Simulation summary

crystal; space group; system; functional; result
rhombohedral silver bismuth diselenide; R-3m; hole transport; HSE06 + spin-orbit coupling; "Seebeck coefficient (1e+18 cm⁻³ doping, 300 K) 554 μV/K; Seebeck coefficient (1e+19 cm⁻³ doping, 300 K) 359 μV/K; Seebeck coefficient (1e+20 cm⁻³ doping, 300 K) 187 μV/K; Seebeck coefficient (1e+21 cm⁻³ doping, 300 K) 67 μV/K"
MgBaAsF; P4/nmm; hole transport; HSE06 + spin-orbit coupling; "Seebeck coefficient (1e+18 cm⁻³ doping, 300 K) 539 μV/K; Seebeck coefficient (1e+19 cm⁻³ doping, 300 K) 342 μV/K; Seebeck coefficient (1e+20 cm⁻³ doping, 300 K) 168 μV/K; Seebeck coefficient (1e+21 cm⁻³ doping, 300 K) 54 μV/K"
CuNbO3; C2/m; electrons; HSE06 + spin-orbit coupling; "Seebeck coefficient (1e+18 cm⁻³ doping, 300 K) -741 μV/K; Seebeck coefficient (1e+19 cm⁻³ doping, 300 K) -543 μV/K; Seebeck coefficient (1e+20 cm⁻³ doping, 300 K) -344 μV/K; Seebeck coefficient (1e+21 cm⁻³ doping, 300 K) -140 μV/K"
HgZnS2 (mercury zinc sulfide); Cm; negative charge carriers (e⁻); r²SCAN + spin-orbit coupling; "Seebeck coefficient (1e+18 cm⁻³ doping, 300 K) -225 μV/K; Seebeck coefficient (1e+19 cm⁻³ doping, 300 K) -79 μV/K; Seebeck coefficient (1e+20 cm⁻³ doping, 300 K) -24 μV/K"
RbSbS2; P-1; holes; HSE06 + spin-orbit coupling; "Seebeck coefficient (1e+18 cm⁻³ doping, 300 K) 693 μV/K; Seebeck coefficient (1e+19 cm⁻³ doping, 300 K) 495 μV/K; Seebeck coefficient (1e+20 cm⁻³ doping, 300 K) 299 μV/K; Seebeck coefficient (1e+21 cm⁻³ doping, 300 K) 113 μV/K"
Ga2Te3 (gallium sesquitelluride); I41md; hole transport; HSE06 + spin-orbit coupling; "Seebeck coefficient (1e+18 cm⁻³ doping, 300 K) 372 μV/K; Seebeck coefficient (1e+19 cm⁻³ doping, 300 K) 189 μV/K; Seebeck coefficient (1e+20 cm⁻³ doping, 300 K) 78 μV/K; Seebeck coefficient (1e+21 cm⁻³ doping, 300 K) 33 μV/K"
orthorhombic silicon(IV) sulfide; Ibam; hole transport; HSE06 + spin-orbit coupling; "Seebeck coefficient (1e+18 cm⁻³ doping, 300 K) 636 μV/K; Seebeck coefficient (1e+19 cm⁻³ doping, 300 K) 438 μV/K; Seebeck coefficient (1e+20 cm⁻³ doping, 300 K) 244 μV/K; Seebeck coefficient (1e+21 cm⁻³ doping, 300 K) 76 μV/K"
Cd4ZnSe5 (cadmium zinc selenide); R3m; hole transport; HSE06 + spin-orbit coupling; "Seebeck coefficient (1e+18 cm⁻³ doping, 300 K) 448 μV/K; Seebeck coefficient (1e+19 cm⁻³ doping, 300 K) 260 μV/K; Seebeck coefficient (1e+20 cm⁻³ doping, 300 K) 117 μV/K; Seebeck coefficient (1e+21 cm⁻³ doping, 300 K) 43 μV/K"